{"formula": "SrNiC", "sg": "P42/mmc", "xc": "DFT-r2SCAN", "remark": "the magnetic order is undecided", "net magnetic moment μ [μ_B/atom]": 0.00}
{"formula": "(10-11)-oriented Nb15Al3Sn2 surface", "sg": "R-3, #148", "xc": "DFT-r2SCAN", "surface energy γ [J/m^2]": 2.00}